Computed values

HSE06+D3(BJ) predicts that W on Hf's site near the interface of amorphous HfO2 on monolayer WSe2 (3.4 Å into the amorphous HfO2 from interface 1, at a site bonded to 6 O) (remark: one site in one model; this method missed its lab check) has a one third of the trace of the 183W hyperfine tensor A, atom with the most spin, charge state 0 of -22.7 MHz.